{"compound": "fcc Rh symmetric tilt Σ5 (310)/[001] GB with In solute", "system": "substituting for Rh 2.3 Å from the boundary plane, one solute atom per 0.91 nm²", "method": "r2SCAN", "remark": "this method missed its lab check", "segregation energy ΔE_seg from a bulk Rh substitutional site (negative if bound) [eV]": -0.16}
{"compound": "Ni at the coincidence interface of Rh(111) with TiN(001)", "system": "one solute atom per 1.00 nm², matched at 16:11 surface cells, rotated by 4.3°, TiN strained by 2.4% and -0.8%", "method": "PBEsol", "remark": "not checked against measurements; an idealized interface, with no sites tried inside the TiN", "lowest segregation energy, referenced to a substitutional site in bulk Rh (negative values favour segregation) [eV]": -0.19}